At the r2SCAN on HSE06 geometries level, silver incorporated on the silicon sublattice in zincblende Si0.5Ge0.5 (an ordered alloy, charge +1, spin 1, about Cs symmetry, nucleus: Ge with 4 Si at 2.40 Å, 3.84 Å from the atom with the most spin, mean of 2 alike) (remark: the isotropic part lacks core polarization) shows a ⁷³Ge isotropic HF parameter a of -4.26 MHz and an anisotropic ⁷³Ge hyperfine coupling constant b (A∥ = a + 2b) of -1.09 MHz.